Computed values

r2SCAN with half a core hole gives an O atom (neighbours Ga at 1.88 Å (which has 4 O), Ga at 2.02 Å (5 O), In at 2.15 Å (6 O), In at 2.40 Å (6 O); 2.6 Å from the defect) at an O vacancy (charge +2; the missing O was bonded to 2 Ga and 1 Zn; nearest metals Zn at 2.0 Å, Ga at 2.2 Å, Ga at 2.3 Å, Ga at 2.5 Å and Ga at 3.3 Å) in amorphous In-Ga-Zn oxide (In:Ga:Zn = 2:1:1) (1 eV broadening, energy scale calibrated to ZnO's measured peak) (remark: such values missed their lab check; a learned potential made the glass) an O K-edge absorption onset at a cross section of 0.25 Mb of 531.83 eV, an O K-edge XAS centroid (528–548 eV) of 539.12 eV, an O K-edge XANES peak energy (peak 1 of 3) of 534.1 eV, a hν at the 2nd of 3 O K-edge absorption maxima of 541.2 eV and an energy position of peak 3 of 3 in the O K-edge absorption spectrum of 546.2 eV.
RPBE on rescaled r2SCAN geometries gives a free-standing 0.8 nm diameter [110] nanowire of CuAl2 (space group I4/mcm) (30 atoms per repeat, as Al20Cu10, 300 K, current along the wire) (remark: not checked against measurements) a ballistic conductance G_b of 4.55 G₀, an area-normalized ballistic conductance of 0.666 ×10¹⁵ S/m², a ballistic conductance per unit area normalised by its bulk value of 0.755 and a conductivity relative to bulk at the same constant relaxation time of 0.285.
r2SCAN+rVV10 gives the etch step HBr(g) → Br (on 3 In) + H (on 1 O) (HBr splitting its H-Br bond, starting over In and O) on pristine bixbyite In2O3(111) surface (surface area of 1.78 nm² per cell) (remark: not checked against measurements) a reaction energy referenced to the separated reactants of -3.06 eV.
r2SCAN+rVV10 gives wurtzite AlN co-doped with Ca (8.33% of cation sites) and Ge (8.33% of cation sites) (single-domain, fully relaxed Al40Ca4Ge4N48 supercell, one special quasi-random structure) (remark: not checked against measurements) a stiffness coefficient C11 of 350 GPa, a stiffness coefficient C12 of 131 GPa, a stiffness coefficient C13 of 109 GPa, a stiffness coefficient C33 of 332 GPa and a stiffness coefficient C44 of 102 GPa.
r2SCAN+rVV10 predicts that P42/nmc tetragonal Hf0.5Zr0.5O2 containing 3.12% germanium on the metal sites (cell and ions relaxed to zero stress, single Zr16Hf15GeO64 SQS cell) (remark: this method missed its lab check; functionals disagree widely) has an average clamped static dielectric constant of 50.0, a smallest principal static relative permittivity, strain-clamped of 18.6, a median principal value of the static relative permittivity tensor, constant strain of 65.6 and a maximum principal value of the clamped static dielectric tensor (constant strain) of 65.8.
RPBE ΔSCF on r2SCAN+rVV10 geometries predicts that a Cl atom (bonded to Si of the surface) of reacted SiH2Cl2 (split into ClH2Si (on Ni and Si) and Cl (on Si)) on clean (010)-oriented NiSi surface (Pnma convention, b shorter than a and c) (adsorbed at an areal density of 0.89/nm²) (remark: not checked against measurements; the thin slab distorts; the surface is metastable, as it has a lower form; other products may be lower) has a Cl 2p3/2 core-electron binding energy shift (ΔCEBE) relative to Cl bound to Si in an isolated SiH2Cl2 molecule once the adsorbate-free substrate's work function is added of -3.08 eV.
PBEsol predicts that randomly distributed Ti_Si substitutional defects in titanium disilicide (space group Fddd) (c = 2.9/100 per lattice site, or 4% relative to Si sites only) has a r.m.s. atomic displacement √⟨u²⟩ relative to the lattice sites of 0.06 Å and a largest principal strain against the perfect crystal at equal volume (in any cell, uncertain by up to 2 points) of 0.5 %.
HSE06 ΔSCF on r2SCAN+rVV10 geometries predicts that a surface O atom (bonded to 2 Si; accepting an H bond from O; 0.9 Å below the adsorbate-free surface's top heavy atom) beside reacted XeF2 (split into Xe (with no bond to the surface) and 2 × F (on Si)) on (2×1)-reconstructed Si(100) surface with one Si–OH and one Si–H per dimer, all Si–OH on the same side of the row (adsorbed at an areal density of 0.85/nm²) (remark: its lab check passed, but had no case like this; other products may be lower) has an O 1s core-level binding energy (CLBE, from the surface's pre-adsorption vacuum level, aligned to one measured peak) of 535.89 eV.
optB88-vdW//r2SCAN+rVV10 gives the reaction MoO2Cl2 → MoOCl2* + O* at a full inhibitor layer of phenol (bound by phenol → C6H5O* + ½ H2; 2.6 per nm²) on bare Mo(110) (1.54 nm² cell) (remark: not checked against measurements) an energy of the adsorbed products relative to the separated reactants of -1.33 eV.
RPBE//rev-vdW-DF2 gives Hf/N-terminated HfN(100) with adsorbed Hf(HI)N (remark: the same calculation in rev-vdW-DF2 missed its lab check; the program warned about an electronic state; some starts fell apart, so it may be short-lived) a ΔE_f [Hf(s), HI(g), NH3(g), H2(g) reference] of 0.45 eV.
harmonic transition-state theory on RPBE//rev-vdW-DF2 predicts that the reaction CHCC* → CH* + C2* on Si-terminated TaSi2(10-12) (remark: the surface itself rearranges) has a base-10 logarithm of the forward reaction rate constant in s⁻¹ at 200 °C of -2.0, a base-10 logarithm of the forward reaction rate constant in s⁻¹ at 300 °C of 0.6 and a base-10 logarithm of the forward reaction rate constant in s⁻¹ at 400 °C of 2.5.
rev-vdW-DF2 predicts that the reaction Al(N(CH3)2)F2* → AlF2* + N(CH3)2* on Al/Co-terminated CoAl(110) (remark: this method puts whole depositions too far uphill) has an energy of reaction with all species adsorbed separately of 0.24 eV.
ωB97X-D3(BJ) gives the product complex of the gas-phase reaction SiCl(CH3)3 + Si(OH)3(Si(OH)3) → Si(CH3)3(Si(OH)3) + SiCl(OH)3 (singlet; second reactant: a molecular model of an oxygen vacancy, which is an Si-Si bond; surface modeled: silica) a d(Si–Cl) for the bond formed by the reaction of 2.06 Å and a Mayer bond order (MBO) of the Si–Cl bond created during the reaction of 1.10.
RPBE//rev-vdW-DF2 predicts that BH2N(C(CH3)(NCH3))(CH3)* → BHN(C(CH3)(NCH3))(CH3)* + H* on the Rh(111) surface (remark: the top lies below the separated reactants or products) has a forward activation barrier from the adsorbed reactant of -0.09 eV and an E_TS relative to the gas-phase reactant of -1.04 eV.
CCSD(T)//ωB97X-D3(BJ) predicts that dissociative electron attachment to gas-phase Au(NH3) giving Au⁻ + NH3 (remark: not checked against measurements) has a thermochemical reaction threshold ΔE(0 K) of -1.76 eV.
transition-state theory on r2SCAN-D4//PBE0-D3(BJ) predicts that the gas-phase reaction Ge2H6 + HF → GeH2(GeH3)F + H2 (remark: not checked against measurements; the barrier from the reactants' complex may be much higher) has a common logarithm of the pseudo-unimolecular rate constant in s⁻¹ at 200 °C with the co-reactant at 100 Pa of -11.4, a common logarithm of the pseudo-unimolecular rate constant in s⁻¹ at 300 °C with the co-reactant at 100 Pa of -8.7 and a common logarithm of the pseudo-unimolecular rate constant in s⁻¹ at 400 °C with the co-reactant at 100 Pa of -6.8.